Calculated properties

SrBiTeO6 (P-31c) by DFT-r2SCAN -> shortest Te–O distance 1.94 Å, shortest Bi–O distance 2.24 Å, shortest Sr–O distance 2.56 Å
Ba2MgCu2 (#166) by r2SCAN+rVV10 -> shortest Mg–Cu distance 2.64 Å, shortest Ba–Cu distance 3.06 Å
CePaN2Se (Cm) by DFT-r2SCAN -> shortest Pa–N distance 2.20 Å, shortest Ce–N distance 2.41 Å, shortest Pa–Se distance 3.05 Å
Rb3BiF7 (#8) by DFT-r2SCAN -> shortest Bi–F distance 2.17 Å, shortest Rb–F distance 2.70 Å
CsCoPuCl6 (P21) by r2SCAN+U+rVV10 -> shortest Co–Cl distance 2.43 Å, shortest Pu–Cl distance 2.72 Å, shortest Cs–Cl distance 3.40 Å
Ba6RhP2 (#12) by r2SCAN+rVV10 -> shortest Ba–Rh distance 3.03 Å, shortest Ba–P distance 3.14 Å
Cr(O2)F2 (#12) by r2SCAN+rVV10 -> d_NN(O–O) 1.31 Å, shortest Cr–F distance 1.92 Å
Ca2La3Zn3 (#71) by DFT-r2SCAN -> shortest Ca–Zn distance 3.15 Å, shortest La–Zn distance 3.18 Å
K2CoTe3O12 (#166) by DFT-r2SCAN -> shortest Co–O distance 1.86 Å, shortest Te–O distance 1.88 Å, shortest K–O distance 2.96 Å
K3MnF6 (#14) by r2SCAN+U -> shortest Mn–F distance 1.86 Å, shortest K–F distance 2.53 Å
GeNbSe4 (#4) by r2SCAN+rVV10 -> d_NN(Se–Se) 2.29 Å, shortest Ge–Se distance 2.42 Å, shortest Nb–Se distance 2.62 Å
Ba5Sb (#123) by DFT-r2SCAN -> d_NN(Ba–Ba) 3.55 Å, shortest Ba–Sb distance 3.57 Å
V6Ru5Pt (#71) by DFT-r2SCAN -> shortest V–Ru distance 2.57 Å, shortest V–Pt distance 2.65 Å
Ca2NbO4 (#55) by DFT-r2SCAN -> shortest Nb–O distance 1.98 Å, shortest Ca–O distance 2.26 Å
Sr6TaO8 (#225) by DFT-r2SCAN -> shortest Ta–O distance 2.01 Å, shortest Sr–O distance 2.55 Å
Cs2CoPu3O12 (P-1) by r2SCAN+U -> shortest Co–O distance 1.82 Å, shortest Pu–O distance 1.85 Å, shortest Cs–O distance 3.27 Å
RbEuTiO4 (#129) by DFT-r2SCAN -> shortest Ti–O distance 1.75 Å, shortest Eu–O distance 2.21 Å, shortest Rb–O distance 2.77 Å
AgTeSeO6 (C2/c) by DFT-r2SCAN -> shortest Se–O distance 1.84 Å, shortest Te–O distance 1.92 Å, shortest Ag–O distance 2.28 Å
RbOsV2O8 (#2) by DFT-r2SCAN -> shortest V–O distance 1.61 Å, shortest Os–O distance 1.92 Å, shortest Rb–O distance 2.98 Å
ordered Ba2As0.5P0.5 (#123) by r2SCAN+rVV10 -> shortest Ba–P distance 3.32 Å, shortest Ba–As distance 3.37 Å
BaRuB (P4/nmm) by r2SCAN+rVV10 -> shortest Ru–B distance 2.11 Å, shortest Ba–B distance 3.17 Å
lithium iridate (#2) by DFT-r2SCAN -> shortest Li–O distance 1.98 Å, shortest Ir–O distance 2.00 Å
Sr3Mg2 (#167) by DFT-r2SCAN -> d_NN(Mg–Mg) 3.14 Å, shortest Sr–Mg distance 3.62 Å
C30H15IN9 (P1) by r2SCAN+rVV10 -> shortest C–H distance 1.08 Å, shortest C–N distance 1.16 Å, d_NN(C–C) 1.36 Å, shortest C–I distance 2.08 Å